Calculated properties

We ran r²SCAN on an In atom (bonded to 6 O; to 5 O without the defect; 3.39 Å from the defect) at interstitial H (charge +1; as a hydroxyl; nearest metals Ga at 2.4 Å, Zn at 2.5 Å, Zn at 2.7 Å, Zn at 2.8 Å and Ga at 2.9 Å) in amorphous InGaZnO4 (remark: not checked against measurements; a learned potential made the glass; includes a lasting rearrangement of the glass; without the cell's charged background, about 0.2 eV higher per unit of positive charge; with the core hole its sign may differ) and found that its In 1s binding energy shift in the initial-state approximation, relative to the In mean in the pristine film is 0.09 eV and its initial-state In 1s core-level shift (CLS) from the same atom's binding energy in the pristine structure is 0.12 eV.